crystal, space group, system, method, remark, result, expt.
FePdSnPb₃, "C2, No. 5", -, GGA-PBEsol, -, average distance between Pb and its 15 nearest neighbours 3.335 angstrom; average distance between Sn and its 15 nearest neighbours 3.329 angstrom, -
rhombohedral phosphorus, -, -, LDA (VWN), -, calculated E_gap 0.00 eV, "P (A17, Cmce): band gap 0.3 eV"
Si₃CGe₂, "Cm, No. 8", "B_C defect (site 1 of 2), 1 out of 6", r²SCAN, -, density of electronic states g(E) within roughly 0.4 eV on either side of the Fermi level 0.089 states/eV per atom, -
Th₂Cu, "I4/mcm, No. 140", "(101) surface, film thickness 11.1 Å", r²SCAN, -, work function φ 3.15 eV, -
cassiterite (stannic oxide), -, "Liᵢ× defect, tin-rich, 24 atoms/cell", GGA-PBE, doubtful: it includes the strain energy of another functional's geometry, ΔEf -0.66 eV, -
La₂HfTiO₇, "Imma, No. 74", -, GGA-PBE, doubtful, CBM effective mass 1.63 m0, -
AlBAs₂, "P4̄m2, No. 115", -, GGA-PBEsol, -, density 4.320 g/cm3; mean distance to the closest neighbouring atom 2.215 angstrom; average distance between B and its 4 nearest neighbours 2.151 angstrom; average distance between Al and its 4 nearest neighbours 2.407 angstrom, -
Nb6BiSb, Pm-3, "neutral Sb vacancy, 32-atom cell", GGA-PBE, doubtful, density of electronic states g(E) within roughly 0.4 eV on either side of the Fermi level 0.860 states/eV per atom, -